low-density amorphous InGaZnO₄ (5.53 g/cm³), O atom (neighbours Ga at 1.81 Å (which has 4 O), Zn at 1.95 Å (5 O), In at 2.16 Å (5 O); 3.08 Å from the defect) at an O vacancy holding one H (charge +1; as H on metal; the missing O was bonded to 2 In, 1 Ga and 1 Zn; nearest metals Ga at 1.8 Å, In at 2.2 Å, In at 2.6 Å, Zn at 3.6 Å and Zn at 3.7 Å) by r2SCAN ΔSCF (remark: not checked against measurements; a learned potential made the glass; includes a lasting rearrangement of the glass; without the cell's charged background, about 0.2 eV higher per unit of positive charge) => core-electron binding energy shift ΔCEBE of O 1s from the O mean in the defect-free film -0.64 eV
amorphous Ga2O3, O atom (neighbours Ga at 1.80 Å (which has 4 O), Ga at 1.87 Å (4 O), Ga at 1.93 Å (4 O); 2.11 Å from the defect) at an O vacancy holding one H (charge -1; as H on metal; the missing O was bonded to 3 Ga; nearest metals Ga at 1.6 Å, Ga at 1.9 Å, Ga at 2.4 Å, Ga at 3.2 Å and Ga at 3.5 Å) by r2SCAN ΔSCF (remark: not checked against measurements; a learned potential made the glass; metals trap two of the electrons, and in HSE06 such forms are almost never as stable as charge +1; without the cell's charged background, about 0.2 eV higher per unit of positive charge) => core-electron binding energy shift ΔCEBE of O 1s from the O mean in the defect-free film 0.08 eV